DFT results

Crystal & Space group & Functional & Remark & Near-Fermi-level density of states (DOS, window half-width ≈ 0.4 eV) [states/eV per atom] \\
\hline
orthorhombic In$_3$Ni$_5$ & Cmmm, #65 & HSE03 & doubtful: the average over energy may be far from the value at the Fermi level itself, and can even change the other way & 0.412 \\